Simulation summary

NaV2O4 in Cmcm was studied in DFT (r2SCAN), where its density equals 4.51 g/cm3, its ΔE vs. competing phases equals 36 meV/atom and its cohesive energy (E_coh) equals 5.64 eV/atom.
Within DFT (PBE), cubic HfFe₅ in F4̄3m is found to have a density of 9.67 g/cm3, a ΔE vs. competing phases of 7 meV/atom, a cohesive energy (E_coh) of 5.33 eV/atom and a total DOS at the Fermi energy of 0.67 per eV per atom.